DFT results

Crystal, Symmetry, Theory, Calculated minimum direct band gap [eV]
Cs2KIrH6, "Fm-3m, cubic", SCAN, 3.086